[DFT (PBEsol)] BaN2O12Si6Sr2 [P-3]: E_form = -2.77 eV/atom
[MACE-MPA-0 (machine-learned potential)] GeO6SnZn2 [Ima2]: E_form = -1.60 eV/atom
[PET-OMat-S (machine-learned potential)] Ge5Si7 [Cm]: E_form = 0.02 eV/atom
[MACE-MPA-0 (machine-learned potential)] Au6Mo3Pt6W [I4mm]: E_form = 0.22 eV/atom
[DFT (LDA)] SSeZr [P3m1] (remark: doubtful: it includes the strain energy of another functional's geometry): E_form = -1.52 eV/atom
[SevenNet-0 (machine-learned potential)] GaInSb2 [C222]: E_form = 0.04 eV/atom
[DFT (PBE)] Ge4Si3Sn [Amm2]: E_form = 0.07 eV/atom
[DFT (PBEsol)] HfS6TaZr [Cm] (remark: doubtful: it includes the strain energy of another functional's geometry): E_form = -1.40 eV/atom